Computed values

DFT-r2SCAN gives Mo2Ga (I4/mmm) an ω$_{p}$ of 5.10 eV, an rms Fermi velocity ⟨v_F²⟩^(1/2) of 4.29 ×10⁵ m/s, a ρ$_{0λ}$ product of 9.28 ×10⁻¹⁶ Ω m², a smallest intraband plasma frequency of 4.84 eV, a maximum plasma energy ħω_p of 5.58 eV and a resistivity–mean free path product along the best axis of 8.35 ×10⁻¹⁶ Ω m².